First-principles data

- hexagonal Nb1 Si2 (space group P6222), free-standing [0001] NW (diameter 0.87 nm), 27 atoms per repeat, as Nb9Si18: r2SCAN (remark: partly reconstructed from the ideal cut; magnetic here, unlike the bulk, perhaps spuriously) mean change in bond length on relaxing from the ideal cut -0.8 %, largest distance between nuclei across the wire 7.9 Å